DFT results

V₄WCr [P4/mmm]; MS1; average DOS within approximately ±0.4 eV of the Fermi level: 1.218 states/eV per atom
ordered Ta₅Mo₀.₅W₀.₅ [C2/m], (001)-plane biaxial strain: +0.75%; DFT-PBEsol; average DOS within approximately ±0.4 eV of the Fermi level: 1.129 states/eV per atom; E_strained − E_unstrained: 1.828 meV atom⁻¹; mean in-plane stress (negative in compression): 2.030 GPa
Zr₂Ta₂SiGe [Imma]; DFT (LDA); average DOS within approximately ±0.4 eV of the Fermi level: 0.490 states/eV per atom
Hf₂TiRu₃Fe₃Sn₃ [Imm2], using the Hf₂TiRu₃Fe₃Ge₃ cell parameters; optB86b-vdW; average DOS within approximately ±0.4 eV of the Fermi level: 0.282 states/eV per atom
La₄AlPt₃Ge₄ [C2]; DFT-HSE06; average DOS within approximately ±0.4 eV of the Fermi level: 0.496 states/eV per atom; mixing enthalpy with respect to I41md LaAlGe and I41md LaPtGe: 9.817 meV atom⁻¹
Ba₃Pd₃Zn₃GaSi₂ [Cm]; vdW-DF-cx; average DOS within approximately ±0.4 eV of the Fermi level: 0.583 states/eV per atom
IrAuSn₄ [P4/mmm]; DFT (LDA); average DOS within approximately ±0.4 eV of the Fermi level: 0.443 states/eV per atom
GdYBi [I4/mmm]; HISS; average DOS within approximately ±0.4 eV of the Fermi level: 0.480 states/eV per atom; near-E_F spin polarization: 4.89 %; highest spin moment of any atom: 7.795 μB
AlPd₃ [R-3m]; BEEF-vdW; average DOS within approximately ±0.4 eV of the Fermi level: 0.768 states/eV per atom
ZrV₅Au₂ [P-4m2]; WC; average DOS within approximately ±0.4 eV of the Fermi level: 1.317 states/eV per atom
antiperovskite Cr₃PtN; DFT (LDA); average DOS within approximately ±0.4 eV of the Fermi level: 1.266 states/eV per atom
Mo3SnS7Te [P3m1], -0.5% uniaxial strain along [1-100]; DFT-PBEsol; average DOS within approximately ±0.4 eV of the Fermi level: 0.102 states/eV per atom
CsTaF3 [Pm-3m]; r2SCAN+D3(BJ) (remark: doubtful: a missing or small moment may come from starting with too little spin, or none); average DOS within approximately ±0.4 eV of the Fermi level: 0.893 states/eV per atom
Hf₂FeCoAl₈ [I4/mmm]; WC; average DOS within approximately ±0.4 eV of the Fermi level: 0.386 states/eV per atom; near-E_F spin polarization: 7.46 %; highest spin moment of any atom: 0.899 μB
ordered Zr₂Ge₀.₅Si₀.₅ [I422]; r2SCAN+D3(BJ)-ATM; average DOS within approximately ±0.4 eV of the Fermi level: 0.513 states/eV per atom
Sr₂CuO₃ [Immm]; DFT (LDA); average DOS within approximately ±0.4 eV of the Fermi level: 0.125 states/eV per atom